Calculated properties

crystal	case	method	remark	shift of the top interface's electron barrier from the unmodified interface's [eV]
short-circuited TiN(111)/Al₀.₆₇Sc₀.₃₃N(0001)/TiN(111) capacitor with a wurtzite film and Ti-terminated electrodes	8 cation planes thick, ordered alloy with zigzag chains of the rarer cation, rock-salt TiN strained to fit the film, single domain, with Al in place of the metal of the electrode's first plane at its top interface, polarized toward the top interface	RPBE on r²SCAN+rVV10 geometries	not checked against measurements; the electrode is strained by up to 5.6%	-0.17
ferroelectric Pca2_1 Hf₀.₅Zr₀.₅O₂(001) film sandwiched between Mo(110) electrodes under short-circuit conditions	8 cation planes thick, ordered alloy, bcc Mo strained to fit the film, abrupt single-domain model, polarization counted from cubic fluorite, with Pt in place of the metal of the electrode's first plane at its top interface, polarized away from the top interface	r²SCAN+rVV10	not checked against measurements; an electrode reconstructed	0.64
wurtzite Al₀.₆₇Sc₀.₃₃N(0001) capacitor with short-circuited Pt(111) electrodes	8 cation planes thick, ordered alloy with zigzag chains of the rarer cation, fcc Pt strained to fit the film, abrupt single-domain model, with Mo in place of the metal of the electrode's first plane at its top interface, polarized away from the top interface	TASK on r²SCAN+rVV10 geometries	not checked against measurements; an electrode reconstructed	-1.26
wurtzite Al₀.₆₇Sc₀.₃₃N(0001) capacitor with short-circuited Mo(110) electrodes	8 cation planes thick, ordered alloy with zigzag chains of the rarer cation, bcc Mo strained to fit the film, abrupt single-domain model, with Ta in place of the metal of the electrode's first plane at its top interface, polarized away from the top interface	r²SCAN+rVV10	not checked against measurements	-0.31
shorted metal-ferroelectric-metal structure of Pca2_1 Hf₀.₅Zr₀.₅O₂(001) with Ti-terminated TiN(111) as top and bottom electrodes	8 cation planes thick, ordered alloy, rock-salt TiN strained to fit the film, abrupt single-domain model, polarization counted from cubic fluorite, with Mo in place of the metal of the electrode's first plane at its top interface, polarized away from the top interface	RPBE on r²SCAN+rVV10 geometries	not checked against measurements; the film became distorted at an interface; the reference film became distorted at an interface	0.39